Simulation summary

- tetragonal Fe3Ir12Mn in No. 123: r2SCAN elastic constant (C11) 451 GPa, elastic constant (C12) 228 GPa, elastic constant (C13) 225 GPa, elastic constant (C33) 447 GPa, elastic constant (C44) 216 GPa, elastic constant (C66) 219 GPa